Within ωB97M-V/SMD//B3LYP-D4, the second intermediate in the aqueous cleavage of the Al-O bond of Al(OH)2(H2O)-OSi(OH)3 (a cluster model of a silicate of Al) by F⁻ (3 further explicit waters, etchant at 1 mol/L, a path on which the metal first binds the new group; at this point: with the bond whole and a new group other than water on the metal) is found to have a Al-O Wiberg bond order (bond to the leaving group) of 0.25, an intrinsic atomic orbital charge on the central Al of 1.50 e, an intrinsic atomic orbital charge on the leaving O of -0.87 e and a Al-F Wiberg bond order (new bond) of 0.48.

Within ωB97M-V without VV10//ωB97X-D3(BJ), gaseous InF3(PMe3) (name: trifluoro(trimethylphosphine)indium) is found to have a dipole moment of 9.27 D.

Within LAK on r2SCAN geometries, a Ga atom (bonded to 4 O; 3.93 Å from the defect) at an O vacancy holding one H (charge -1; as H on metal; the missing O was bonded to 2 In and 2 Zn; nearest metals Zn at 2.0 Å, In at 2.1 Å, In at 2.3 Å, Zn at 2.4 Å and Ga at 2.7 Å) in amorphous In-Ga-Zn-O (In:Ga:Zn = 2:1:2) (remark: such values missed their lab check; a learned potential made the glass; it may ionize in a larger cell; metals trap two of the electrons, and in HSE06 such forms are almost never as stable as charge +1; the sign means little, as η is near 1) is found to have a quadrupole coupling C_Q of ⁷¹Ga of 9.4 MHz.

Within PBE0-D3(BJ)/SMD//B3LYP-D4, the formation of CH₃COOH and Si(OH)₂(SiH₃)(OSiH₃) from CH₃C(O)OOH and SiH(OH)(SiH₃)(OSiH₃) in aqueous solution (un-ionized molecules at 1 M in pure water, without explicit solvation) (remark: checked against only a few measurements) is found to have a Gibbs energy of reaction at 25 °C of -443.2 kJ/mol.

A vacancy–H defect pair (V_O–Hᵢ) in α-alumina (R3̄c, rhombohedral) (charge 0, spin 1/2, about C1 symmetry, nucleus: O with 4 Al at 1.85 to 1.96 Å, 1.87 Å from the atom with the most spin) was studied in r2SCAN on HSE06 geometries (remark: this charge is never the stable one), where its quadrupole coupling eQVzz/h of ¹⁷O equals 2.23 MHz and its net spin on the atom (in its Voronoi cell) equals 0.029 electrons.

Within r2SCAN+rVV10, a 3-layer stack of MoSi2N4 in AbBcBbA BaAcAaB AbBcBbA stacking (stacking notation starts at the bottom, capitals mark anions) (remark: not checked against measurements) is found to have an interlayer binding energy (per interface) of 29.36 meV/Å², an electrostatic potential step (vacuum above minus below) of 0.0 mV and an out-of-plane 2D polarization (positive upward) of 0.000 pC/m.

Within transition-state theory on rev-vdW-DF2//r2SCAN+rVV10, RuO4 adsorbed on a full inhibitor layer of pivalic acid (bound by tBuCOOH → C5H9O2* + ½ H2; 3.8 per nm²) on bare Ru(0001) (1.57 nm² cell) (remark: not checked against measurements; its electronic state is in doubt; the inhibitors move aside, over an unknown barrier; with estimated vibrations) is found to have a Arrhenius activation energy of molecular desorption (250 °C) of 4.00 eV, a log10 of the rate constant of molecular desorption in s⁻¹ (150 °C) of -30.0, a log10 of the rate constant of molecular desorption in s⁻¹ (250 °C) of -20.8 and a log10 of the rate constant of molecular desorption in s⁻¹ (350 °C) of -14.7.

Within DFT-r2SCAN, monoclinic (P21/c) ZrO2 with Ce on 6.25% of the cation sites (clamped to the polar phase's (001) plane at +3% biaxial strain, in its own lowest orientation, one quasi-random Zr30Ce2O64 cell) (remark: not checked against measurements) is found to have a mean static permittivity (at fixed strain) of 21.4, a static permittivity normal to the film (at fixed strain, with its long axis in the film's plane and its twofold axis in the film's plane) of 23.4, a mean optical permittivity of 4.95, a lowest principal static permittivity (at fixed strain) of 18.3, a middle principal static permittivity (at fixed strain) of 22.5 and a highest principal static permittivity (at fixed strain) of 23.5.

atomic F adlayer on Si-terminated TaSi₂(101̄2) (supercell area of 1.53 nm²) was studied in r2SCAN+rVV10//rev-vdW-DF2 (remark: not checked against measurements; the surface itself rearranges; lies above a mixture of thinner and denser layers in rev-vdW-DF2), where its mean formation energy per adsorbate (7.9 per nm², against F2(g)) equals -4.13 eV.

Within r2SCAN on HSE06 geometries, N on O's site next to N on O's site in monoclinic HfO2 (P21/c) (charge +1, spin 1/2, on the O site with 3 Hf at a mean 2.08 Å and the O site with 3 Hf at a mean 2.08 Å, about C1 symmetry, nucleus: N with 1 N at 1.36 Å and 2 Hf at 2.10 to 2.19 Å, part of the defect and with the most spin) is found to have a quadrupole coupling eQVzz/h of ¹⁴N of -4.55 MHz and a net spin on the atom (in its Voronoi cell) of 0.596 electrons.

Sn in place of one Co atom 4.0 Å below the ferromagnetic Co(0001) surface was studied in BEEF-vdW on rescaled rev-vdW-DF2 geometries (remark: the same calculation in rev-vdW-DF2 missed its lab check on pure metals), where its substitution energy (Sn taken from solid α-Sn, Co returned to ferromagnetic solid Co) equals 0.85 eV.

ScNiSn (Pnma, orthorhombic) (r²SCAN geometry, b < a < c setting) was studied in DFT-HSE06, where its ballistic conductance per area (across the (111) plane) equals 0.452 ×10¹⁵ S/m².